- low-density amorphous InGaZnO₄ (5.24 g/cm³), O atom (bonded to 1 In, 1 Ga and 1 Zn; 3.10 Å from the defect) at an O vacancy holding two H (charge +2; as one H on metal and a hydroxyl; the missing O was bonded to 2 In and 1 Ga; nearest metals Ga at 1.8 Å, In at 2.3 Å, In at 2.4 Å, Ga at 3.2 Å and In at 3.4 Å): DFT-r2SCAN (remark: such values missed their lab check; a learned potential made the glass) ¹⁷O quadrupole coupling C_Q (eQV_zz/h) 5.31 MHz, EFG asymmetry parameter η 0.10